First-principles data

5-atom Sn cluster on a free-standing MoS$_{2}$ monolayer with 1/16 of the top-layer S atoms removed, minimum-energy configuration found, non-reacted with the surface / rev-vdW-DF2 (remark: the same calculation in r2SCAN+rVV10 missed its lab check; each separated part has a vacancy of its own; the program warned about an electronic state) / energy to detach one atom as an isolated adatom 0.19 eV
cluster of 3 cobalt atoms on the (101) face of α-cristobalite SiO$_{2}$ bearing 4.9 NH$_{2}$ groups per square nanometer, minimum-energy configuration found, non-reacted with the surface / r2SCAN+rVV10 (remark: this method missed its lab check; may include a change of the surface itself; rests on an intact structure that is metastable against reacting with the surface; the surface is metastable, as it has a lower form; the flat form isn't level) / energy to detach one atom as an isolated adatom 1.08 eV
a 5-atom Mg cluster on Mo(110), lowest form found, unreacted with the surface / PBEsol (remark: the same calculation in r2SCAN+rVV10 missed its lab check; a larger cell may hold a lower, longer shape) / energy to detach one atom as an isolated adatom 0.19 eV
6-atom Sn nanocluster on the CH$_{3}$-capped Si(111) surface, one CH$_{3}$ per top Si atom, minimum-energy configuration found, non-reacted with the surface / PBEsol (remark: the same calculation in r2SCAN+rVV10 missed its lab check; may include a change of the surface itself) / energy to detach one atom as an isolated adatom 3.51 eV